Simulation summary

At the hybrid DFT (HSE06) level, BaOSZn [No. 186] shows a calculated smallest direct gap of 3.597 eV. In the lab, unstrained GeO2 (rutile, P42/mnm) shows a band gap of 4.68 eV. According to LAK, α-PbO2-type GeO2 [Pbcn] (-0.75% biaxial strain in the (001) plane) has a calculated smallest direct gap of 3.095 eV. At the DFT (r2SCAN) level, As2Ga3P [No. 119] (+2.4% biaxial strain in the (001) plane, other dimensions held) shows a calculated smallest direct gap of 0.908 eV. According to rVV10, AsF6Na [No. 148] has a calculated smallest direct gap of 4.989 eV. Experimentally, unstrained MgSe (zincblende, F-43m) has a band gap of 4.0 eV. According to HSE12, NiAs-type MgSe [P63/mmc] (+1.5% biaxial strain in the (0001) plane, other dimensions held) has a calculated smallest direct gap of 3.568 eV, an energy relative to the unstrained cell of 4.601 meV/atom and a mean in-plane stress, positive in tension of 2.417 GPa. According to hybrid DFT (HSE06), CaCd2Sb2 [No. 164] (at 6 GPa) has a calculated smallest direct gap of 1.101 eV. Experimentally, unstrained CdS (P63mc) has a band gap of 2.42 eV (bulk). At the v2-sregTM level, NaCl-type CdS (-0.5% biaxial strain in the (110) plane) shows a calculated smallest direct gap of 2.087 eV. At the DFT-PBEsol level, GeMgPb3Te5 [No. 160] shows a calculated smallest direct gap of 0.520 eV. At the r2SCAN+D3(BJ)-ATM level, GeO4Ti [No. 14] (on the lattice of GeSiO4) shows a calculated smallest direct gap of 2.658 eV. At the HISS level, ordered GaP0.8Sb0.2 [No. 160] shows a calculated smallest direct gap of 0.876 eV. According to DD-RSH-CAM, Cs2HgP2Rb2 [No. 166] has a calculated smallest direct gap of 2.062 eV. According to HSEsol+SOC, Zn5Se3Te2 [R3m] has a calculated smallest direct gap of 1.106 eV.